DFT results

compound	symmetry	method	formation energy [eV/atom]
Be5Si2N6	Pmm2	r2SCAN	-1.29
V₂Mn₅Co₂Al₃	No. 71	r2SCAN	-0.33
Ba2ScSbO6	Fm-3m	r2SCAN	-2.95
La₃Bi	No. 221	r2SCAN	-0.61
Nd2Zn6Ge3	P-62m	r2SCAN	-0.48
NbNOF₆	No. 146	r2SCAN+rVV10	-2.46
Li₂CuTaS₄	No. 111	r2SCAN	-1.13
Sr₉O₇	No. 166	r2SCAN+rVV10	-2.60
Ag2MnO3	C2/m	r2SCAN	-1.06
LiGa₆Si	No. 166	r2SCAN+rVV10	-0.09
CoZnGa2	P42/mnm	r2SCAN	-0.17
BaSr₂UO₆	No. 7	HSE06	-3.21